hybrid DFT (HSE06) run on beta-Si3N4, Sb-on-Si substitution (SbSi), charge 0, spin 1/2, about Cs symmetry, nucleus: N with 3 Si at 1.71 to 1.74 Å, 4.54 Å from the atom with the most spin, mean of 2 alike (remark: this charge is never the stable one) finished: a_iso(¹⁴N) = 4.88 MHz, ¹⁴N anisotropic hyperfine constant b (A∥ = a + 2b) = 0.42 MHz, ¹⁴N quadrupole coupling constant e²qQ/h = -2.08 MHz, asymmetry parameter of the electric-field-gradient (EFG) tensor = 0.38, site spin magnetisation (Voronoi-cell integration) = 0.009 electrons, l = 0 projected spin population in the atom's PAW sphere = 0.002 electrons